DFT results

formula, symmetry, case, theory, remark, result
NiSi2, Fm-3m, "Mg substituting for Si, 1 in 32", r2SCAN meta-GGA, -, a 5.391 Å; average bond length at the dopant site (4 nearest neighbors) 2.458 Å; ΔV_atom/V_atom 0.650 %
Au₂Sb(112̄0), "P6₃/mmc, No. 194", film 8.3 angstroms in thickness, rev-vdW-DF2, doubtful: it includes the strain energy of another functional's geometry, surface energy σ 0.94 J/m²
MoWTaN₃, "P3, No. 143", "Ru substitutional on Mo, sublattice concentration 1/6", DFT (PBEsol), -, substitution energy 0.57 eV
In₂ZnLaMg, "I4̄m2, No. 119", -, BLYP, doubtful: it includes the strain energy of another functional's geometry, formation energy from the elements -0.32 eV atom⁻¹
CsNaPH, P3m1, "(11-20) surface, 5.1 Å film", HSE06 hybrid DFT, -, surface energy σ 0.25 J/m²
ScRhGa5, P4/mmm, "Ni substituting for Rh, 1 in 4", DFT (PBEsol), -, density of states within about 0.4 eV of the Fermi energy 0.307 states/eV per atom
Al₂Ti, "I4₁/amd, No. 141", -, DFT (PBEsol), -, formation energy from the elements -0.44 eV atom⁻¹
Fe3Pt2Ni, P4/mmm, "(110) surface, 7.5 Å film", HISS, -, theoretical band gap 0.00 eV
NiScGe(0 1 0), "Pnma, No. 62", film 6.1 angstroms in thickness, SCAN+rVV10, doubtful: it includes the strain energy of another functional's geometry, surface energy σ 2.10 J/m²
IrRuBaGe₂(1 0 0), "I4̄m2, No. 119", film 12.8 angstroms in thickness, HSE06 hybrid DFT, -, work function φ 3.70 eV
Bi₄Li₄SeS₃, "Cm, No. 8", -, HSE06 hybrid DFT, doubtful: it includes the strain energy of another functional's geometry, formation energy referenced to the P21/m phases of LiBiS and LiBiSe 1.052 meV atom⁻¹
ZnCd₇S₈, "Imm2, No. 44", "neutral Li interstitial defect, relative to the pure elements, supercell of 32 atoms", r2SCAN-L, doubtful: it includes the strain energy of another functional's geometry, formation enthalpy -0.48 eV
RhLa₂(112̄0), "R3̄m, No. 166", film 10.6 angstroms in thickness, PET-OMat-S (machine-learned potential), -, surface energy σ 0.77 J/m²
Ca4NBiSe, Cmcm, "Te substituting for Bi, 1 in 4", r2SCAN meta-GGA, -, theoretical largest E_g near the Fermi energy 1.263 eV; theoretical energy separation between the highest filled and lowest empty states 0.000 eV
Ce₂Si₇, "Cmmm, No. 65", -, r2SCAN meta-GGA, -, atomic volume 17.3 Å³ per atom
AgCu3, P4/mmm, -, HSE06 hybrid DFT, -, density of states within about 0.4 eV of the Fermi energy 0.232 states/eV per atom
Ga₄NPAs₂(1 0 0), "I4̄2m, No. 121", film 8.0 angstroms in thickness, r2SCAN meta-GGA, -, surface energy σ 1.35 J/m²
CuY₂Ca, "P4/mmm, No. 123", "Au substitutional on Cu, sublattice concentration 1/8", vdW-DF3-opt1, -, density of states within about 0.4 eV of the Fermi energy 1.274 states/eV per atom
Sc5Bi3S, P63/mcm, "W substituting for Bi, 16.7% W", r2SCAN meta-GGA, -, density of states within about 0.4 eV of the Fermi energy 0.580 states/eV per atom
AlB₄N₄P, "Cm, No. 8", -, PET-OMat-S (machine-learned potential), -, atomic volume 7.9 Å³ per atom
Co₂Fe₇(101̄0), "P3̄m1, No. 164", film 3.4 angstroms in thickness, PBEsol+SOC, -, work function φ 4.36 eV
Al₄Fe₈U, "I4/mmm, No. 139", "Co substitutional on Fe (site 2 of 2), 12.5% Co-doped", BEEF-vdW, "doubtful: differences from other cells or methods may come from unequal k-meshes, smearings or other settings", net μ_spin per cell 10.73 μB
Cu₁₀Pt₂PdCo, "Pm, No. 6", -, r2SCAN meta-GGA, doubtful: it includes the strain energy of another functional's geometry, formation energy from the elements -0.01 eV atom⁻¹
AgHf, -, "(001)-oriented slab, slab thickness of about 13 Å", r2SCAN meta-GGA, -, work function φ 4.38 eV